{"formula": "hexagonal ordered Hf0.5Ti0.5Pd2Al", "sg": "P-6m2, hexagonal", "case": "Si_Al, 1 in every 8 substituted", "xc": "r2SCAN meta-GGA", "density of states within about 0.4 eV of the Fermi level [states/eV per atom]": 0.525}
{"formula": "tetragonal V2RhGa intermetallic", "sg": "I4/mmm, tetragonal", "case": "(100) face, d_slab = 10.3 Å", "xc": "rev-vdW-DF2", "density of states within about 0.2 eV of the Fermi level [states/eV per atom]": 1.027}
{"formula": "orthorhombic NbPt intermetallic", "sg": "Pmma, orthorhombic", "case": "(100) face, d_slab = 11.5 Å", "xc": "r2SCAN meta-GGA", "mean distance to the nearest neighbour [Å]": 2.745, "distance between the film's outermost nuclei [Å]": 9.241, "shortest distance between two atoms [Å]": 2.724}
{"formula": "monoclinic ordered Sc0.125In0.375Ga0.5N", "sg": "Pm, monoclinic", "xc": "r2SCAN meta-GGA", "lattice constant a [Å]": 5.852, "lattice constant b [Å]": 3.356, "lattice constant c [Å]": 10.81}
{"formula": "Pt6Ni5P", "sg": "Immm", "case": "Pd substituting for Ni (site 3 of 3), 6.67% Pd", "xc": "r2SCAN+rVV10", "density of states within about 0.4 eV of the Fermi level [states/eV per atom]": 0.874, "spin polarisation near the Fermi level [%]": -57.59, "net spin moment of the cell [μB]": 16.16, "largest spin moment on one atom [μB]": 1.088}
{"formula": "KLi2F3", "sg": "I4/mmm", "xc": "r2SCAN+D3(BJ)", "volume [Å³/atom]": 11}
{"formula": "LaGd3Cd12", "sg": "P-6m2", "xc": "DFT (PBEsol)", "density [g/cm³]": 8.700, "mean distance to the nearest neighbour [Å]": 3.074, "lattice constant a [Å]": 6.632, "lattice constant c [Å]": 9.818, "mean distance from Gd to its 12 nearest neighbours [Å]": 3.235, "mean distance from La to its 12 nearest neighbours [Å]": 3.267}
{"formula": "A15 Ti3Ir", "sg": "Pm-3n", "case": "Mg substituting for Ir, 25% Mg", "xc": "SCAN+rVV10", "density of states within about 0.4 eV of the Fermi level [states/eV per atom]": 1.326}
{"formula": "orthorhombic Pd8AuSn2 intermetallic", "sg": "Immm, orthorhombic", "case": "(001) face, d_slab = 12.0 Å", "xc": "SG4", "remark": "doubtful: it includes the strain energy of another functional's geometry", "surface energy [J/m2]": 1.7}
{"formula": "orthorhombic PtGaAl4 intermetallic", "sg": "Fddd, orthorhombic", "case": "neutral Pt_i, 24-atom supercell, referenced to the pure elements", "xc": "r2SCAN+SOC", "formation energy [eV]": -0.5}
{"formula": "monoclinic TaW2 intermetallic", "sg": "C2/m, monoclinic", "case": "(001) face, d_slab = 12.1 Å", "xc": "r2SCAN meta-GGA", "work function [eV]": 3.8}
{"formula": "cubic CaYAuAg intermetallic", "sg": "F-43m, cubic", "xc": "r2SCAN meta-GGA", "volume [Å³/atom]": 23}
{"formula": "tetragonal cobalt gold telluride (Co2AuTe4)", "sg": "I41/amd, tetragonal", "case": "neutral O_i, 28-atom host supercell", "xc": "HSE12s", "density of states within about 0.4 eV of the Fermi level [states/eV per atom]": 0.249}
{"formula": "orthorhombic sodium phosphide (NaP)", "sg": "P212121, orthorhombic", "case": "(001) face, d_slab = 15.1 Å", "xc": "TASK", "ionization energy [eV]": 2.1}
{"formula": "monoclinic aluminum bismuth selenide (AlBiSe)", "sg": "P21/m, monoclinic", "case": "two-dimensional (2D) nanosheet, layer number N = 1", "xc": "rVV10", "ionization energy [eV]": 4.4}
{"formula": "tetragonal NPuTe", "sg": "P4/nmm, tetragonal", "case": "Sb_Te, 25% Sb substitution", "xc": "r2SCAN+D3(BJ)", "density of states within about 0.4 eV of the Fermi level [states/eV per atom]": 0.758, "spin polarisation near the Fermi level [%]": 68.60, "net spin moment of the cell [μB]": 16.23, "largest spin moment on one atom [μB]": 3.770}
{"formula": "tetragonal MoCu intermetallic", "sg": "P4/mmm, tetragonal", "case": "(110) face, d_slab = 5.4 Å", "xc": "DFT (PBEsol)", "surface energy [J/m2]": 2.9}
{"formula": "monoclinic WMo8Pt3 intermetallic", "sg": "P2/m, monoclinic", "case": "neutral V_Pt (next to 12 Mo), 24-atom supercell, referenced to the pure elements", "xc": "r2SCAN+SOC", "remark": "doubtful: it includes the strain energy of another functional's geometry", "formation energy [eV]": 4.1}
{"formula": "cubic hafnium germanide (HfGe)", "sg": "Fm-3m, cubic", "xc": "HSE06 hybrid DFT", "density of states within about 0.4 eV of the Fermi level [states/eV per atom]": 0.163}
{"formula": "monoclinic niobium nickel antimonide (Nb3Ni5Sb5)", "sg": "C2, monoclinic", "xc": "r2SCAN meta-GGA", "lattice constant a [Å]": 13.04, "lattice constant b [Å]": 5.945, "lattice constant c [Å]": 9.236}
{"formula": "trigonal BiGeLiTe3", "sg": "P3m1, trigonal", "xc": "vdW-DF3-opt2", "remark": "doubtful", "mean electron effective mass [m_e]": 0.21}
{"formula": "Pt3CuAl2", "sg": "P4/mmm", "case": "neutral Cu vacancy, 24-atom cell, from the pure elements", "xc": "r2SCAN+SOC", "formation energy [eV]": 0.9}
{"formula": "orthorhombic Ta5W6Mo intermetallic", "sg": "Immm, orthorhombic", "case": "neutral Ta_W (next to 1 Mo and 7 Ta), 24-atom supercell, referenced to the pure elements", "xc": "r2SCAN+rVV10", "formation energy [eV]": 0.2}
{"formula": "tetragonal ScFe2Al4 intermetallic", "sg": "I4/mmm, tetragonal", "case": "Tl_Al, 1 in every 16 substituted", "xc": "DFT (PBEsol)", "density of states within about 0.4 eV of the Fermi level [states/eV per atom]": 0.623, "spin polarisation near the Fermi level [%]": -8.00, "net spin moment of the cell [μB]": 12.36, "largest spin moment on one atom [μB]": 1.657}